Compound, Space group, System, Theory, Remark, Result
D022 niobium trialuminide, #139, "antimony dopant on an aluminum site (SbAl) (site 1 of 2), 1 in every 27 substituted", r²SCAN+SOC, -, density of states within about 0.4 eV of the Fermi level 0.226 states/eV per atom
Cl9Nb2S4Tl5, #71, "silicon dopant on a thallium site (SiTl) (6-fold site), 1 in every 10 substituted", LDA, doubtful: it includes the strain energy of another functional's geometry, substitution energy 2.61 eV
C2CaCoFe, #119, "cadmium dopant on a calcium site (CdCa), 1 in every 5 substituted", LDA, doubtful: it includes the strain energy of another functional's geometry, substitution energy 3.21 eV
Br4HgTl2, #12, -, PBEsol, -, calculated smallest direct gap 1.723 eV
ordered Mg0.5Zn0.5S, #156, "gold dopant on a magnesium site (AuMg), 1 in every 9 substituted", DD-RSH-CAM, "doubtful: the run may have ended in a false, metastable or unconverged electronic or spin state", calculated widest gap near the Fermi level 2.866 eV; calculated gap between filled and empty levels 0.000 eV; largest spin moment on one atom 0.239 μB
TiV5, #65, -, PBEsol, -, lowest optical phonon at the zone centre (negative if imaginary) 105.9 cm⁻¹
IrBi2, C2/m, "(001) surface, 11.7 Å film", MGGAC, -, density of states within about 0.2 eV of the Fermi level 0.475 states/eV per atom
Al2PAs, R3, "C substituting for P (site 1 of 2), 1 in 8", r2SCAN, -, substitution energy 2.50 eV
La5P4Sb, C2/m, "(100) surface, 6.2 Å film", r2SCAN, -, work function 2.92 eV
(100)-oriented CoRhTaZn surface, #119, 8.0 Å slab, rev-vdW-DF2, doubtful: it includes the strain energy of another functional's geometry, surface energy 2.56 J/m2
AlGe2PbTi4, #10, -, PBEsol, -, volume 18.4 Å³/atom
PtTi3, #223, "calcium dopant on a platinum site (CaPt), 1 in every 8 substituted", SOGGA, -, substitution energy 5.76 eV